Q: What does r²SCAN+D3 give for MgF2·4H2O in P2_1/c, #14?
A: The total magnetic moment per atom is 0.00 Bohr magnetons per atom.

Q: What does optB86b-vdW give for PNH3I3 in P1?
A: The total magnetic moment per atom is 0.00 Bohr magnetons per atom.

Task: estimate the r2SCAN result for NaCo2O4 in C2/m, #12 (remark: the magnetic order is undecided).
Answer: total magnetic moment per atom 0.00 Bohr magnetons per atom

Task: estimate the r²SCAN+rVV10 result for CaCO3 in P2_1/m, #11.
Answer: total magnetic moment per atom 0.00 Bohr magnetons per atom